Simulation summary

vdW-DF3-opt2 predicts that ZrTe5 [Cmcm] has a ΔEf of -0.48 eV atom⁻¹.
DFT-r2SCAN gives a (001)-oriented IrMnZr surface [Imma] a surface energy γ of 2.31 J/m^2.